Computed values

Compound, Symmetry, Case, Functional, Remark, Ionization energy [eV], observed
In5P2As2Sb, I-4m2, "(100) facet, thickness t = 6.4 Å", PBE, -, 4.55, -
rutile-type zirconia, -, "(001) facet, thickness t = 9.7 Å", HSE06, -, 7.06, -
Sb2Se2Te, R3m, "sheet, 2 layers", vdW-DF-cx, doubtful, 5.57, -
vacancy-ordered double perovskite Cs2SnBr6, Fm-3m, "(111) surface, 18.7 Å film", PBE+D3, -, 6.20, -
10H-lead iodide, -, "two-dimensional structure, 3-layer", PBE+D3(BJ), -, 6.16, -
CdZn4S3Te2, R3m, "(11-20) facet, thickness t = 8.3 Å", HSE06, -, 6.06, -
3C-SiC, F-43m, "(110) surface, 12.3 Å film, hydrogen-capped", PBEsol+D3, -, 5.06, -
Ga2NP, P3m1, "(11-20) surface, 7.0 Å film", r2SCAN, -, 5.52, -
In4GaSb5, I-4m2, "(100) facet, thickness t = 7.0 Å", optB88-vdW, -, 4.73, -
RbO3Br, R3m, "(11-20) facet, thickness t = 12.3 Å", WC, -, 6.61, -
InTaS2Se2, Pm, "sheet, 3 layers", vdW-DF-cx, doubtful, 5.77, -
stishovite (SiO2), P42/mnm, "(001) surface, 5.4 Å film", PBEsol, -, 7.59, SiO2 (amorphous): ionisation energy 9.4 eV